{"compound": "monoclinic SrYAlS₄", "space_group": "P2₁/m", "method": "r2SCAN", "density [g/cm³]": 3.33}
{"compound": "orthorhombic Sr₄GaMoO₈", "space_group": "Cmmm", "method": "r²SCAN+U", "density [g/cm³]": 5.56}
{"compound": "orthorhombic La₅Ga₂", "space_group": "Ibam", "method": "r2SCAN", "density [g/cm³]": 6.51}
{"compound": "rhombohedral SrAgF₆", "space_group": "R3̄m", "method": "r2SCAN", "remark": "elastically unstable", "density [g/cm³]": 4.80}
{"compound": "tavorite-type Fe(SO4)(OH)", "space_group": "C2/c", "method": "r²SCAN+U", "density [g/cm³]": 3.29}
{"compound": "tetragonal Ba₂Pt₄InSn₃", "space_group": "P4̄m2", "method": "r2SCAN", "density [g/cm³]": 10.4}
{"compound": "monoclinic Cd₃In₂Cl₈", "space_group": "C2/m", "method": "r²SCAN+rVV10", "density [g/cm³]": 3.74}
{"compound": "hexagonal Nd₃Co₁₃B₂", "space_group": "P6/mmm", "method": "r2SCAN", "density [g/cm³]": 8.48}
{"compound": "rhombohedral CeIr₃", "space_group": "R3̄m", "method": "r2SCAN", "density [g/cm³]": 16.7}
{"compound": "orthorhombic Bi₂CoO₃(SO₄)", "space_group": "Pbcm", "method": "r²SCAN+U+rVV10", "density [g/cm³]": 6.90}
{"compound": "orthorhombic TlMgPO₄·6H₂O", "space_group": "Pmn2₁", "method": "r²SCAN+rVV10", "density [g/cm³]": 3.12}
{"compound": "Sc6CoIn2", "space_group": "P-62m", "method": "r2SCAN", "density [g/cm³]": 4.65}
{"compound": "monoclinic Cs₃PaSn₂S₆", "space_group": "C2/m", "method": "r²SCAN+rVV10", "density [g/cm³]": 4.86}
{"compound": "La2MnRhO6", "space_group": "C2/m", "method": "r²SCAN+U", "density [g/cm³]": 7.16}
{"compound": "monoclinic CeMoO₄Br", "space_group": "Pc", "method": "r²SCAN+U", "density [g/cm³]": 5.47}
{"compound": "PrNiO3", "space_group": "Pnma", "method": "r²SCAN+U", "density [g/cm³]": 7.31}
{"compound": "orthorhombic Y₃Co", "space_group": "Pnma", "method": "r2SCAN", "density [g/cm³]": 5.12}
{"compound": "tetragonal La₂Pt₃Al₄Ge", "space_group": "P4̄m2", "method": "r2SCAN", "density [g/cm³]": 8.79}
{"compound": "orthorhombic bismuth scandate", "space_group": "Pcca", "method": "r2SCAN", "density [g/cm³]": 6.63}
{"compound": "orthorhombic La₃IrAu", "space_group": "Cmcm", "method": "r2SCAN", "remark": "elastically unstable", "density [g/cm³]": 8.80}
{"compound": "HfTi6Bi", "space_group": "Amm2", "method": "r2SCAN", "density [g/cm³]": 7.39}
{"compound": "La3AlGe", "space_group": "Fmmm", "method": "r2SCAN", "density [g/cm³]": 5.99}
{"compound": "cubic Mo₆RuGa", "space_group": "Pm3̄", "method": "r2SCAN", "density [g/cm³]": 10.2}
{"compound": "trigonal Ag₂MnF₆", "space_group": "P3̄", "method": "r²SCAN+U", "density [g/cm³]": 5.44}
{"compound": "C14H6Ag2N2O10U", "space_group": "P-1", "method": "r²SCAN+rVV10", "density [g/cm³]": 3.51}
{"compound": "tetragonal Sc₄FeCu₃", "space_group": "P4/mmm", "method": "r2SCAN", "density [g/cm³]": 5.26}
{"compound": "MgMnAl9", "space_group": "P63/mmc", "method": "r2SCAN", "density [g/cm³]": 2.77}
{"compound": "tetragonal Ba₂RhN", "space_group": "I4̄2d", "method": "r²SCAN+rVV10", "density [g/cm³]": 5.49}
{"compound": "cubic Cu₃Pt₄O₁₂", "space_group": "Im3̄", "method": "r2SCAN", "density [g/cm³]": 9.47}
{"compound": "orthorhombic CrTaO₅", "space_group": "Pnma", "method": "r²SCAN+U", "density [g/cm³]": 4.57}
{"compound": "rhombohedral Ca₁₂P₆N", "space_group": "R3̄", "method": "r²SCAN+rVV10", "density [g/cm³]": 2.24}
{"compound": "orthorhombic BaAg₅In₂", "space_group": "Immm", "method": "r2SCAN", "density [g/cm³]": 7.89}